| compound | space group | functional | remark | highest optical phonon frequency at Γ [cm⁻¹] |
|---|---|---|---|---|
| AlCu₄Sc₅ | P4/mmm | PET-OMat-S (machine-learned potential) | without LO-TO splitting | 275 |